Crystal; Symmetry; System; Method; Remark; Result
Cd2AlIn3Se8; R-3m; -; HSE06; -; calculated smallest direct gap 1.359 eV
C2Si3; Imma; at 3 GPa; HSE06; -; calculated band gap 0.00 eV
PdIn2F5; P4/mmm; -; PET-OMat-S (machine-learned potential); -; volume 20.0 Å³ per atom
HfTaF₆; Fm-3m; -; TASK; doubtful: a missing or small moment may come from starting with too little spin, or none; density of states within about 0.2 eV of the Fermi level 1.154 states/eV per atom